Calculated properties

orthorhombic ordered Sn<sub>0.5</sub>Si<sub>0.5</sub>O<sub>2</sub> in Pmn2<sub>1</sub>, no. 31 (+1% biaxial strain in the (001) plane) was studied in DFT (PBE), where its electron effective mass equals 0.27 m₀. rhombohedral ordered AlSe<sub>0.5</sub>S<sub>0.5</sub> in R3m, no. 160 was studied in DFT (LDA), where its electron effective mass equals 0.44 m₀. Within DFT (LDA), monoclinic In<sub>2</sub>GeSiO<sub>7</sub> in Cm, no. 8 (-1.5% biaxial strain in the (001) plane) is found to have an electron effective mass of 0.30 m₀. Sc3In2N5 in I4/mmm was studied in DFT (LDA) (remark: doubtful: the gap is so narrow that the bands may be inverted), where its electron effective mass equals 0.25 m₀. Within DFT (PBE), monoclinic ordered Si<sub>0.5</sub>Ge<sub>0.5</sub>O<sub>2</sub> in P2<sub>1</sub>, no. 4 (-1.5% biaxial strain in the (001) plane) is found to have an electron effective mass of 0.55 m₀. monoclinic Zn<sub>2</sub>MgO<sub>3</sub> in C2/m, no. 12 (+1.5% biaxial strain in the (001) plane, other dimensions held) was studied in DFT (PBEsol), where its electron effective mass equals 0.22 m₀. Ba3Zr2S7 in I4/mmm (-1.6% biaxial strain in the (001) plane) was studied in r²SCAN+D3(BJ)-ATM, where its electron effective mass equals 0.25 m₀. orthorhombic Ta<sub>2</sub>O<sub>5</sub> in Cmmm, no. 65 (-1.5% biaxial strain in the (010) plane) was studied in DFT (PBE) (remark: doubtful), where its electron effective mass equals 0.40 m₀. Within DFT (PBEsol), tetragonal Ga<sub>2</sub>AlP<sub>2</sub>As in I-4m2, no. 119 (remark: doubtful) is found to have an electron effective mass of 0.35 m₀. orthorhombic GaBiO<sub>3</sub> in Imma, no. 74 was studied in DFT (PBEsol), where its electron effective mass equals 0.28 m₀. tetragonal Cd<sub>5</sub>S<sub>2</sub>Se<sub>2</sub>Te in I-4m2, no. 119 (-4.5% uniaxial strain along [001]) was studied in PBEsol+D3, where its electron effective mass equals 0.08 m₀. Within GFN1-xTB (tight binding), ZrSi3C4 in P3m1 is found to have an electron effective mass of 1.46 m₀.